Calculated properties

kappa-carbide Co3AlC(110), terminated by half a layer of Co, with CoAlC beneath
functional: r2SCAN
direction-averaged surface stress (tensile positive): 3.2 N/m

Au2AgAl(102) [P4/mmm, tetragonal], Au-terminated, with AgAl beneath
functional: r2SCAN
direction-averaged surface stress (tensile positive): 2.7 N/m

E-type gadolinium disilicate(100) [Pnma, orthorhombic], Si-terminated, with 2 O beneath
functional: r2SCAN
direction-averaged surface stress (tensile positive): 0.3 N/m

ThTe2I2(110) [C2/m, monoclinic], I-terminated, with Te beneath
functional: r²SCAN+rVV10
direction-averaged surface stress (tensile positive): 0.1 N/m

MgNi2Sb [Fm-3m], (100) surface, ending in half a plane of MgSb over 2 Ni
functional: r2SCAN
direction-averaged surface stress (tensile positive): 0.5 N/m

Sr3Cu2Zn2As4(0001) [P-3m1, trigonal], Zn-terminated, with As beneath
functional: r2SCAN
direction-averaged surface stress (tensile positive): 0.8 N/m

B2 YRh(100), terminated by half a layer of Y, with Rh beneath
functional: r2SCAN
direction-averaged surface stress (tensile positive): 3.4 N/m

TlAgTe(100) [Pnma, orthorhombic], Te-terminated, with Ag beneath
functional: r²SCAN+rVV10
direction-averaged surface stress (tensile positive): 0.6 N/m

Ni3Sb [Pmmn], (010) surface, ending in half a plane of NiSb over 2 Ni
functional: r2SCAN
direction-averaged surface stress (tensile positive): 1.9 N/m

Pt2GaSn(100) [P2_1/m, monoclinic], terminated by 2 Pt, with Sn beneath
functional: r2SCAN
direction-averaged surface stress (tensile positive): -0.1 N/m

rock salt lead monotelluride(210) [Fm-3m, cubic], PbTe-terminated, with PbTe beneath
functional: r²SCAN+rVV10
direction-averaged surface stress (tensile positive): 0.2 N/m

cryolite-type sodium hexahydroaluminate(010), H-terminated, with H and NaH beneath
functional: r2SCAN
direction-averaged surface stress (tensile positive): 0.2 N/m

K2PtBr4 [P4/mmm], (100) surface, ending in half a plane of K over 2 Br
functional: r²SCAN+rVV10
direction-averaged surface stress (tensile positive): -0.2 N/m

Cr5B3(001) [I4/mcm, tetragonal], terminated by half a layer of B, with 2 Cr beneath
functional: r2SCAN
direction-averaged surface stress (tensile positive): 0.3 N/m

Ba4GeSiS8 [Pmc21], (110) surface, ending in 2 Ba over S
functional: r²SCAN+rVV10
direction-averaged surface stress (tensile positive): 0.1 N/m

ScGa2(110) [Cmmm, orthorhombic], terminated by half a layer of Ga, with Ga and Sc beneath
functional: r2SCAN
direction-averaged surface stress (tensile positive): 1.5 N/m

BaTiO3 (barium titanium oxide) [C222_1, orthorhombic], (110) surface plane, terminated by BaO (out of Ba2Ti2O2), with 2 O, BaTi2O (out of Ba2Ti2O2) and 4 O beneath
functional: r2SCAN
direction-averaged surface stress (tensile positive): 0.8 N/m

CeRu2B2(001) [Fddd, orthorhombic], Ru-terminated, with CeB2 beneath
functional: r2SCAN
direction-averaged surface stress (tensile positive): 0.0 N/m

PdSn4(010) [Ccce, orthorhombic], terminated by 2 Sn, with Pd beneath
functional: r2SCAN
direction-averaged surface stress (tensile positive): -0.9 N/m

BaZn2O3(011) [Immm, orthorhombic], terminated by half a layer of Ba, with O beneath
functional: r2SCAN
direction-averaged surface stress (tensile positive): 1.7 N/m

SrGa3(BO3)4(01-12) [R32, rhombohedral], GaB-terminated, with 2 O beneath
functional: r2SCAN
direction-averaged surface stress (tensile positive): 2.0 N/m

AgRhF6(111) [P-1, triclinic], terminated by 0.5 F (out of AgRhF2), with half a layer of F, half a layer of AgRhF2, half a layer of F, 2 F, AgRhF1.5 (out of AgRhF2) and 2 F beneath
functional: r2SCAN
direction-averaged surface stress (tensile positive): 0.3 N/m

TmNi4Au(100) [F-43m, cubic], terminated by half a layer of Au, with 2 Ni beneath
functional: r2SCAN
direction-averaged surface stress (tensile positive): 1.3 N/m

K2PdSe2(011) [Immm, orthorhombic], K-terminated, with Se beneath
functional: r²SCAN+rVV10
direction-averaged surface stress (tensile positive): 0.4 N/m